HfVO4 [P-42_1m, #113] ((2+2) SL) was studied in PET-OMat-S (machine-learned potential), where its shear modulus (Hill average) equals 102.0 GPa, its Young's modulus (Hill average) equals 264.0 GPa, its Poisson's ratio (Hill average) equals 0.294, its longitudinal speed of sound in a polycrystal equals 7.037 km/s, its transverse speed of sound in a polycrystal equals 3.798 km/s and its elastic Debye temperature equals 559.4 K.
Within PET-OMAD-S (machine-learned potential), Y2PtAuZn2 [P4mm, #99] ((1+1) SL) is found to have a shear modulus (Hill average) of 25.63 GPa and a Young's modulus (Hill average) of 70.63 GPa.
Al2AsPS4Se4 [P-4] (2 + 2 superlattice) was studied in PET-MAD-S 1.6+D3(BJ) (machine-learned potential), where its shear modulus (Hill average) equals 8.84 GPa, its Young's modulus (Hill average) equals 22.87 GPa, its elastic constant C11 equals 63.92 GPa, its elastic constant C12 equals 1.44 GPa, its elastic constant C13 equals 11.09 GPa and its elastic constant C33 equals 16.85 GPa.
ordered CsSn0.5Ge0.5I2Br [Pmmm, #47] ((1+1) SL) was studied in PET-OMat-S (machine-learned potential), where its shear modulus (Hill average) equals 4.75 GPa and its Young's modulus (Hill average) equals 12.89 GPa.
Mg2Cu2SnSb [P-4m2, #115] ((1+1) SL) was studied in PET-OMat-S (machine-learned potential), where its shear modulus (Hill average) equals 32.70 GPa, its Young's modulus (Hill average) equals 84.29 GPa, its Poisson's ratio (Hill average) equals 0.289, its longitudinal speed of sound in a polycrystal equals 4.385 km/s, its transverse speed of sound in a polycrystal equals 2.390 km/s and its elastic Debye temperature equals 291.8 K.
Hf2SO [P-6m2] was studied in MACE-MPA-0+D3(BJ) (machine-learned potential), where its shear modulus (Hill average) equals 39.85 GPa, its Young's modulus (Hill average) equals 110.2 GPa, its elastic constant C11 equals 279.1 GPa, its elastic constant C12 equals 63.67 GPa, its elastic constant C13 equals 104.2 GPa and its elastic constant C33 equals 312.0 GPa.
Within SevenNet-l3i5 (machine-learned potential), ordered Y3Al0.5Ga0.5C [Fm-3m, #225] ((1+1) SL) is found to have a shear modulus (Hill average) of 43.69 GPa, a Young's modulus (Hill average) of 111.1 GPa, a Poisson's ratio (Hill average) of 0.272, a longitudinal speed of sound in a polycrystal of 5.464 km/s, a transverse speed of sound in a polycrystal of 3.060 km/s and an elastic Debye temperature of 355.1 K.
Within PET-OMAD-S (machine-learned potential), Pd2GeSi [Pmn21] is found to have a shear modulus (Hill average) of 53.95 GPa, a Young's modulus (Hill average) of 144.3 GPa and a highest zone-centre vibration of the computed cell of 361.3 cm⁻¹.
Within PET-MAD-S 1.6+D3(BJ) (machine-learned potential), ordered Mg0.5Zn0.5S0.75Te0.25 [Pmm2, #25] is found to have a shear modulus (Hill average) of 24.02 GPa, a Young's modulus (Hill average) of 63.66 GPa and a highest zone-centre vibration of the computed cell of 393.9 cm⁻¹.
TaSiC2 [I-42d] was studied in PET-OMAD-S (machine-learned potential), where its shear modulus (Hill average) equals 69.73 GPa, its Young's modulus (Hill average) equals 188.3 GPa, its elastic constant C11 equals 303.4 GPa, its elastic constant C12 equals 178.8 GPa, its elastic constant C13 equals 167.2 GPa and its elastic constant C33 equals 264.2 GPa.
Li2SrTaNbO7 [P4/mmm, #123] ((2+2) SL) was studied in MACE-MPA-0+D3(BJ) (machine-learned potential), where its shear modulus (Hill average) equals 73.04 GPa, its Young's modulus (Hill average) equals 181.8 GPa, its Poisson's ratio (Hill average) equals 0.244, its longitudinal speed of sound in a polycrystal equals 6.212 km/s, its transverse speed of sound in a polycrystal equals 3.612 km/s and its elastic Debye temperature equals 520.5 K.
Within PET-OMat-S (machine-learned potential), CsRbSe [P4/nmm, #129] ((1+1) SL) is found to have a shear modulus (Hill average) of 5.55 GPa, a Young's modulus (Hill average) of 14.54 GPa, a Poisson's ratio (Hill average) of 0.310, a longitudinal speed of sound in a polycrystal of 2.426 km/s, a transverse speed of sound in a polycrystal of 1.272 km/s and an elastic Debye temperature of 116.5 K.